First-principles data

We ran HSE06 on the (001) surface of Si3C (Cmcm) (5.0 Å film) (remark: doubtful) and found that its WF is 4.9 eV.